Simulation summary

[LAK] trigonal ScInAl2O6 [P-3m1] (remark: doubtful: it includes the strain energy of another functional's geometry): energy of formation = -3.13 eV per atom
[LDA] In2B5P3As4 [R3m]: energy of formation = 0.10 eV per atom